Computed values

Task: estimate the r2SCAN + SOC result for electrons in TiGe2O6 [C2/c].
Answer: Seebeck coefficient at 600 K (doping 1e+18 per cm³) -782 μV/K, Seebeck coefficient at 600 K (doping 1e+19 per cm³) -584 μV/K, Seebeck coefficient at 600 K (doping 1e+20 per cm³) -387 μV/K and Seebeck coefficient at 600 K (doping 1e+21 per cm³) -202 μV/K